First-principles data

When In4BAs3Sb2 (R3m) is calculated with GGA-PBEsol, the K0 is 53 GPa. When AlInPBi (Pmm2) is calculated with HSE06 hybrid DFT, the K0 is 56 GPa. We ran GGA-PBEsol on rhombohedral SrLa2SnO6 (R3) and found that its K0 is 105 GPa. We ran MACE-MPA-0 (machine-learned potential) on SrZnO2 (P3121) and found that its K0 is 88 GPa. When Nb2TaMo (C2/m) is calculated with PET-MAD-S 1.6 (machine-learned potential), the K0 is 132 GPa. We ran PET-OMat-S (machine-learned potential) on tetragonal K4Rb2Au4BrCl (I-4m2) and found that its K0 is 14 GPa. We ran GGA-PBEsol on orthorhombic CaYAu2Ga4 (Amm2) and found that its K0 is 90 GPa. We ran GGA-PBEsol on tetragonal MgZnCdBeSe4 (I-4) and found that its K0 is 60 GPa. When tetragonal CuTl3As2Se2 (P-4m2) is calculated with PET-OMat-S (machine-learned potential), the K0 is 43 GPa. We ran PET-OMat-S (machine-learned potential) on hexagonal Zr3Ti3Ge2Si (P-62m) and found that its K0 is 126 GPa. When monoclinic Y4ScAlN6 (C2/m) is calculated with PET-OMat-S+D3(BJ) (machine-learned potential), the K0 is 171 GPa. When Hg2Ge2Sb3As (C2) is calculated with PET-OMat-S (machine-learned potential), the K0 is 42 GPa.